## gaseous SbH2(OiPr)⁻, doublet, anion of: dihydrido(isopropoxo)antimony
ωB97X-D3(BJ) results
shortest Sb-H distance (center to ligand): 1.721 Å
longest Sb-H distance (center to ligand): 1.807 Å
Sb-O distance: 2.252 Å
H-Sb-H angle: 85 degrees
smallest H-Sb-O angle: 81 degrees
largest H-Sb-O angle: 140 degrees